Calculated properties

- monoclinic MgHg₂Zn₃O₆ in No. 5, (100) surface, 5.1 Å thick layer: PBEsol average nearest-neighbor distance 1.907 Å, slab thickness between the outermost nuclei 3.586 Å, smallest interatomic separation 1.867 Å
- trigonal Cr₃NiSb₄ in No. 164, (101̄0) surface, 6.8 Å thick layer: PBEsol average nearest-neighbor distance 2.604 Å, slab thickness between the outermost nuclei 5.733 Å, smallest interatomic separation 2.519 Å
- Sc2Sb2S3Te3 in Cm, sheet, 1 layer: PBE+D3(BJ) average nearest-neighbor distance 2.654 Å, separation of the outermost nuclei along the surface normal 7.231 Å, unit-cell edge length a 3.929 Å, lattice parameter b 7.030 Å
- monoclinic KLaAl₈ in No. 12, (010) surface, 8.9 Å thick layer: PBE average nearest-neighbor distance 2.807 Å, slab thickness between the outermost nuclei 7.752 Å, smallest interatomic separation 2.623 Å
- PdNi3, (110) film, about 8 Å thick ({111} on the underlying cubic axes), with In for the outermost Pd: PBEsol average nearest-neighbor distance 2.444 Å, separation of the outermost nuclei along the surface normal 7.077 Å, shortest interatomic distance between a substituted site and the remainder of the film 2.603 Å
- cupric selenide (CuSe), thin film exposing the (110) face, thickness ≈ 8 Å, O substituted for the outermost Se: PBEsol average nearest-neighbor distance 2.029 Å, separation of the outermost nuclei along the surface normal 4.565 Å, shortest interatomic distance between a substituted site and the remainder of the film 1.893 Å
- TaRu3 in Pm-3m, (111) surface, 6.7 Å film: PBEsol average nearest-neighbor distance 2.652 Å, slab thickness between the outermost nuclei 4.328 Å, smallest interatomic separation 2.624 Å
- hexagonal Ti₃S₄ in No. 176, (0001) surface, 6.7 Å thick layer: PBEsol average nearest-neighbor distance 2.328 Å, slab thickness between the outermost nuclei 5.806 Å, smallest interatomic separation 2.290 Å
- monoclinic K₂MgMnF₆ in No. 12, (110) surface, 12.4 Å thick layer: PBE average nearest-neighbor distance 2.132 Å, slab thickness between the outermost nuclei 12.15 Å, smallest interatomic separation 1.916 Å
- monoclinic NiSePS₂ in No. 5, nanosheet, 2L: PBE+D3(BJ) average nearest-neighbor distance 2.155 Å, separation of the outermost nuclei along the surface normal 9.556 Å, mean interlayer spacing ⟨d⟩ 6.275 Å
- Ta₂NbGe₆, thin film exposing the (001) face, thickness ≈ 14 Å, indexed as {0001} in the underlying hexagonal cell, Ti substituted for the outermost Ta: PBE average nearest-neighbor distance 2.634 Å, separation of the outermost nuclei along the surface normal 11.63 Å, shortest interatomic distance between a substituted site and the remainder of the film 2.583 Å
- SnGeSe4 in P2/m, sheet, 2 layers: PBE+D3(BJ) average nearest-neighbor distance 2.613 Å, separation of the outermost nuclei along the surface normal 9.102 Å, mean interlayer spacing ⟨d⟩ 5.953 Å